Calculated properties

MgCo2Ga2 [#83]; r²SCAN; shear modulus 70.6 GPa; Young's modulus 176 GPa; Poisson ratio 0.25; ρ 6.93 g cm⁻³; hydrostatic bulk modulus 116 GPa; A^U 0.47
Ca13Al14 [C2/m]; r²SCAN; shear modulus 29.0 GPa; Young's modulus 70.9 GPa; Poisson ratio 0.22; ρ 2.14 g cm⁻³; hydrostatic bulk modulus 42.8 GPa; A^U 0.22